Q: What does HSE06+D3 give for arsenious oxide (As<sub>2</sub>O<sub>3</sub>) (P321)?
A: The calculated least direct gap is 4.79 eV, the density is 3.72 g/cm³ and the energy above competing phases is 82 meV/atom.
In experiments on As2O3 (amorphous), the density is 3738 kg/m³ (298 K). In experiments on As2O3 (monoclinic, P21/c), the band gap is 4.0 eV.

Q: What does r²SCAN+rVV10 give for actinium(III) bromide (AcBr<sub>3</sub>) (P6<sub>3</sub>/m)?
A: The density is 5.82 g/cm³, the energy above competing phases is -432 meV/atom and the cohesive energy is 4.46 eV/atom.
As measured, AcBr3 (P63/m) has a density of 5.85 g/cm³ (printed as specific gravity).

Q: What does r2SCAN give for HfMn<sub>2</sub> (P6<sub>3</sub>/mmc) (element: H)?
A: The mean binding energy of the H that fills it is 0.21 eV.

Task: estimate the r2SCAN result for Cs<sub>2</sub>AgScCl<sub>6</sub> (Fm-3m).
Answer: net magnetic moment 0.00 μB per atom